crystal; symmetry; theory; formation energy [eV/atom]
Ag4InSn3Sb4; Pm; HSE06; 0.10